DFT results

high-pressure clinoenstatite (MgSiO3) [C2/c, #15], O self-interstitial (O(i)), in the growth that favours it most / r2SCAN with HSE06 band edges / defect formation enthalpy with the Fermi energy at midgap: 3.18 eV
(110) Tb2CuGe4O12 surface [P-1, #2], O termination above GeO, O and O / r2SCAN meta-GGA / E_surf: 0.81 J m⁻²
BaHf(BO3)2 [R-3c, #167], Si atom occupying a B lattice site (Si(B)), in the growth that favours it most / r2SCAN with HSE06 band edges / defect formation enthalpy with the Fermi energy at midgap: 1.63 eV
TaNb2O6 [P42/mnm, #136], neutral vacancy on the Nb sublattice (V(Nb)), Nb-rich / r2SCAN meta-GGA / formation energy of the unrelaxed defect: 4.87 eV
Nb5GaSn2 [I4/mcm], dilute Cu solute / r2SCAN meta-GGA (remark: it replaces Ga; with a chemical potential of -0.94 eV for the replaced atom) / impurity solution energy relative to its pure element: 0.29 eV
C12H10Cl2CsN2O4 [P-1, #2], vacancy on the C sublattice (V(C)), site 2i at 0.27 0.86 0.2, in equilibrium with the phases into which the crystal would decompose / r2SCAN+rVV10 with HSE06 band edges / defect formation enthalpy with the Fermi energy at midgap: 1.19 eV
(001) Ti3O5 surface [C2/m, #12], TiO termination above O / r2SCAN meta-GGA / E_vac − E_F: 2.43 eV
Na2CuH3 [Cmce, #64], Sm atom occupying a Na lattice site (Sm(Na)), site 8f at 0 0.05 0.15 / DD-RSH-CAM (remark: 4f levels left out) / (-1/-2) double acceptor level above the valence band: 4.40 eV / (-1/-2) double acceptor level below the conduction band: 0.40 eV
(110) inverse spinel NiGa2O4 surface [P4122, #91], a half layer of Ga termination above NiGaO4, from the bulk band edges / r2SCAN+U / VBM depth below vacuum: 6.36 eV
orthorhombic RuTe2 / r2SCAN with HSE06 band edges / p-type doping limit above the VBM: -0.94 eV / depth of the n-type pinning level below E_C: -0.44 eV
Ba2TiSi2O8 [P4bm, #100], Si on the Ti site (Si(Ti)), in the growth that favours it most / r2SCAN with HSE06 band edges (remark: further charges may be stable) / defect formation enthalpy with the Fermi energy at midgap: 1.16 eV
LiNbCl6 [R-3, #148], W atom occupying a Nb lattice site (W(Nb)), in the growth that favours it most / r2SCAN+rVV10 with HSE06 band edges (remark: The perfect crystal gains by a distortion that a defect or a carrier set off in another calculation, so it is probably unstable at 0 K, and these numbers are for the undistorted form) / defect formation enthalpy with the Fermi energy at midgap: -0.45 eV